DFT results

Compound & Symmetry & System & Functional & Remark & Result \\
\hline
orthorhombic CsBaTaO₄ & Pnma, no. 62 & - & HSEsol & - & computed direct band gap 5.99 eV; mass density 6.28 g/cm3 \\
cubic LiTcO₄ & F4̄3m, no. 216 & - & DFT-PBE & - & mass density 1.83 g/cm3; energy relative to competing phases -191 meV atom⁻¹; cohesive energy of the solid 5.24 eV/atom \\
tetragonal Cs₃Sr₂H₇ & I4/mmm, no. 139 & - & HSEsol & - & ΔEf -0.41 eV/atom \\
cubic Lu₃CdN & Pm3̄m, no. 221 & - & DFT-r2SCAN & - & incompressibility 100 GPa \\
cubic CrMnBe₄ & F4̄3m, no. 216 & - & DFT-r2SCAN & - & magnetization M 0.14 μB/atom \\
Lu2NiGe3 & P6/mmm & - & DFT-r2SCAN & - & mass density 9.34 g/cm3; energy relative to competing phases 38 meV atom⁻¹; cohesive energy of the solid 4.85 eV/atom; DOS(EF) 0.31 per eV per atom \\
monoclinic LaNi₂B₃ & C2/m, no. 12 & - & DFT-PBE & - & mass density 6.48 g/cm3; energy relative to competing phases 75 meV atom⁻¹; cohesive energy of the solid 5.84 eV/atom; DOS(EF) 0.47 per eV per atom \\
orthorhombic ZrVB₄ & Cmmm, no. 65 & spin polarisation off & DFT-r2SCAN & - & ΔEf -0.83 eV/atom \\
monoclinic Na₉Sm₆NbO₁₆ & P2/m, no. 10 & - & DFT-HSE06 & 4f levels left out & computed direct band gap 5.32 eV \\
KRuWO6 & Ima2 & - & r²SCAN+U & - & mass density 5.23 g/cm3; energy relative to competing phases 17 meV atom⁻¹ \\
famatinite Cu3SbS4 & I-42m & - & DFT-HSE06 & - & magnetization M 0.00 μB/atom \\
tetragonal La₃Al₄B₁₂ & I4/mmm, no. 139 & - & DFT-PBE & - & V/N 13.0 Å³/atom \\